## tetragonal BaWF8 (P42/mbc)
r2SCAN results
formation energy: -3.32 eV per atom

## cubic LiNb24O24 (Pm-3m), no spin
r2SCAN results
formation energy: -2.18 eV per atom

## orthorhombic Mn4Ir3Ge (Pmmm)
r2SCAN results
formation energy: -0.33 eV per atom

## rhombohedral Cd2AlAsS2 (R3m)
r2SCAN+rVV10 results
formation energy: -0.70 eV per atom

## ZrAsTe (Immm), no spin
r2SCAN+rVV10 results
formation energy: -1.04 eV per atom

## rhombohedral Mn3Rh4Ge (R-3m)
r2SCAN results
formation energy: -0.35 eV per atom

## orthorhombic Zn3HfPN5 (Pna21)
r2SCAN+rVV10 results
formation energy: -0.82 eV per atom

## monoclinic TiNbNi2 (Pm)
r2SCAN results
formation energy: -0.30 eV per atom

## orthorhombic CoGaSn2Sb3 (Pmn21)
r2SCAN+rVV10 results
formation energy: -0.03 eV per atom

## Sc2VON2 (P3m1)
r2SCAN results
formation energy: -2.28 eV per atom

## cubic Fe9Co3Pt4 (Pm-3m)
r2SCAN results
formation energy: -0.18 eV per atom

## triclinic Ni2NbO5 (P-1)
HSE06 results
formation energy: -1.89 eV per atom

## orthorhombic BaC2 (Cmcm)
r2SCAN results
formation energy: 0.07 eV per atom
observed: BaC2 (I4/mmm): formation enthalpy = -74.9 kJ/mol (298.15 K)

## monoclinic Ni2P2O7 (C2/c)
r2SCAN+U results
formation energy: -2.09 eV per atom

## triclinic BaNi3Se4 (P-1), no spin
r2SCAN results
formation energy: -0.76 eV per atom

## monoclinic LiMnSiO4 (Pc)
HSE06 results
formation energy: -2.28 eV per atom

## RuV2O5 (C2/c)
r2SCAN+U results
formation energy: -2.05 eV per atom

## SrRh2Ge4 (C2/m)
r2SCAN results
formation energy: -0.39 eV per atom

## ZrMo2O7 (P21/c)
r2SCAN+rVV10 results
formation energy: -2.57 eV per atom

## rhombohedral BaIn2Pb2Sb2 (R-3m)
r2SCAN results
formation energy: -0.41 eV per atom

## rhombohedral PrCd3O5 (R-3m)
r2SCAN results
formation energy: -1.71 eV per atom

## AgGeTe2 (C2/m)
r2SCAN+rVV10 results
formation energy: -0.08 eV per atom

## monoclinic Ag2Mg2SiO5 (Cc)
r2SCAN results
formation energy: -2.17 eV per atom

## InBS3 (Cm)
r2SCAN+rVV10 results
formation energy: -0.55 eV per atom

## hexagonal Ba4ZnScOsMoO12 (P63mc)
r2SCAN+U+rVV10 results
formation energy: -2.70 eV per atom

## orthorhombic Zr2RuO6 (Pca21)
r2SCAN results
formation energy: -2.81 eV per atom

## Sr3VO5 (C2/m)
r2SCAN+U results
formation energy: -2.94 eV per atom

## orthorhombic La2V2Ge3 (Ima2)
r2SCAN results
formation energy: -0.47 eV per atom

## tetragonal Zr2Ir2SbAs (P-4m2)
r2SCAN results
formation energy: -1.06 eV per atom

## TcSi3 (Cmce)
r2SCAN results
formation energy: -0.04 eV per atom

## SrSc2TiS6 (P212121)
r2SCAN+rVV10 results
formation energy: -2.06 eV per atom

## Ti3AuSb5 (P-1)
r2SCAN+rVV10 results
formation energy: -0.40 eV per atom